Calculated properties

* BH2 adsorbed on F-precovered Ir(211) with 12.8 F atoms per nm², supercell area of 1.09 nm²: optB88-vdW//rev-vdW-DF2 (remark: the same calculation in rev-vdW-DF2 missed its lab check on clean surfaces; a bond is so stretched that an adsorbate may be little more than its pieces; the layer rearranges into a higher form than its reference, and a lower one may exist; an adsorbed state may be short-lived) ΔΔE_ads vs. clean surface (positive = weaker binding) 0.59 eV
* low-density amorphous InGaZnO4 (4.75 g/cm³), In atom (neighbours O at 2.09, 2.19, 2.21, 2.32, 2.34 and 2.37 Å; nearest metal Ga at 3.02 Å; 4.75 Å from the defect) at an O vacancy holding one H (charge 0; as H on metal; the missing O was bonded to 2 In, 1 Ga and 1 Zn; nearest metals In at 1.9 Å, In at 2.5 Å, Zn at 2.6 Å, Ga at 2.9 Å and Zn at 3.4 Å): DFT (r2SCAN) (remark: not checked against measurements; a learned potential made the glass; it may ionize in a larger cell; this method's Ga and In couplings were 30 to 70% too small in two measured radicals; the isotropic part lacks core polarization; this form is never the stable one in HSE06) isotropic part of the ¹¹⁵In hyperfine tensor 203 MHz, A_min(¹¹⁵In) (hyperfine principal value of smallest magnitude) 202 MHz, A_mid(¹¹⁵In) (hyperfine principal value of intermediate magnitude) 202 MHz, largest-magnitude eigenvalue of the In-115 hyperfine matrix 205 MHz
* GaAs(100)-(2×2), ending in As dimers with one H each, etch step *Ga + *AsH + HCl(g) + H2O(g) → *Ga-Cl + *AsH-H + H2O(g) (HCl splitting its H-Cl bond over Ga and AsH, with H2O as the proton's relay), 1.28 nm² cell: rev-vdW-DF2//r2SCAN+rVV10 (remark: not checked against measurements) activation energy from the adsorbed state 0.77 eV, transition-state energy vs. reactants at infinite separation 0.10 eV, barrier for the reverse step, starting from the adsorbed products 1.10 eV
* α-cristobalite SiO2(101) slab with 4.9 single Si–OH groups per square nanometer of surface, reaction O-SiCl3* + N2H4 → O-SiCl2(NHNH2)* + HCl (co-reactant's ligand exchange; following O-H* + SiCl4 → O-SiCl3* + HCl; the grafted Si is bonded to one O of the surface), cell area 1.63 nm²: HSE06-D3(BJ)//r2SCAN+rVV10 with a ωB97M-V cluster correction (remark: not checked against measurements) ΔE_ads of the pre-reaction complex (negative when bound) -0.99 eV, ΔE_rxn (separated reactants → separated products) 0.04 eV, energy of the adsorbed products relative to the separated reactants, prior to desorption -0.33 eV, desorption energy E_des of the gaseous product 0.37 eV
* CF4 adsorbed on hydroxylated rutile SnO2(110), with 4.7 terminal OH and 4.7 bridging OH per nm², 0.78 intact molecules per nm²: r2SCAN+rVV10 substrate deformation energy E_def,sub 0.00 eV, adsorbate strain energy (distortion/interaction analysis) 0.00 eV, interaction energy of adsorbate and substrate frozen in their adsorbed geometries -0.27 eV, dispersion component of the adsorption energy from the nonlocal correlation functional -0.18 eV, zero-point vibrational energy difference upon adsorption 0.01 eV, highest harmonic wavenumber of the adsorbate 1232 cm-1
* gallium monophosphide (space group #216), As_Ga at the P-core Lomer edge dislocation, Burgers vector 1/2⟨110⟩, line along ⟨110⟩, glide plane (001), core structure: 5/7 ring, one defect per 15.4 Å of line: HSE06 on r2SCAN geometries (remark: the same calculation in r2SCAN missed its lab check in Si; may be much too strong, as the cell's other dislocations add to the shear; the crystal between the cell's cores is strongly sheared) defect–dislocation binding energy at midgap EF, q = 0 at the core and q = +1 in the bulk, positive for attraction 1.08 eV, defect–dislocation binding energy for q = +1, positive for attraction 0.60 eV, defect–dislocation binding energy for q = 0, positive for attraction 1.15 eV, defect–dislocation binding energy for q = -1, positive for attraction 1.99 eV
* monoclinic hafnium(IV) oxide, Mg atom occupying a Hf lattice site next to a C atom occupying an O lattice site (MgHf–CO), charge -1, spin 1/2, on the O site with 3 Hf at a mean 2.08 Å, about C1 symmetry, nucleus: Mg with 6 O at 2.10 to 2.30 Å and 1 C at 2.34 Å, part of the defect, 2.34 Å from the atom with the most spin: DD-PBE0 on HSE06 geometries (remark: this charge is never the stable one) ²⁵Mg quadrupolar coupling constant CQ 4.10 MHz, site spin magnetisation (Voronoi-cell integration) 0.011 electrons
* bare (110)-oriented molybdenum surface, ordered monolayer of the phosphonic acid C6H2F5O3P (R-PO(OH)2 → RPO3H* + ½ H2, R = pentafluorophenyl), grafting density 4.09 molecules/nm², 2 per simulation cell: rev-vdW-DF2 (remark: this kind of calculation missed its lab check) adlayer thickness from the outermost atom of the uncoated surface to that of the adsorbates, disregarding hydrogen 8.7 Å